added nitrogen atom in amorphous Ti35Al15N50, in one cell, at the most stable site, with nearby atoms Al 1.84, Ti 1.89, Ti 2.06, Ti 2.26, Ti 2.40 Å away
functional: r2SCAN
remark: a learned potential made the glass
N vibrational frequency (frozen host, lowest of three modes): 318 1/cm
intermediate of the three vibrational eigenfrequencies of the N atom in a static host: 440 1/cm
highest of the three N vibrational frequencies with host atoms fixed: 767 1/cm

interstitial N impurity in the subsurface of Rh(211) (stepped), the most weakly bound atom of an adsorbed layer of 5.6 N atoms/nm² (4 per cell), with the others left on the surface, most stable site up to 2.15 Å deep
functional: rev-vdW-DF2
N vibrational frequency (lowest of three modes, frozen lattice): 568 1/cm
N vib. freq. (fixed host, 2nd highest of 3 modes): 615 1/cm
highest of the three vibrational frequencies of N (host atoms fixed): 673 1/cm

N at the transition state for diffusion into the ferromagnetic Co(0001) surface, the most weakly bound atom of an adsorbed layer of 10.5 N atoms/nm² (5 per cell), with the others left on the surface, between its most stable site up to 2.15 Å deep and that 2.15 to 4.3 Å deep
functional: rev-vdW-DF2
lower of the two N vibrational frequencies perpendicular to the path (host atoms fixed): 725 1/cm
higher of the two N vibrational frequencies perpendicular to the path (host atoms fixed): 742 1/cm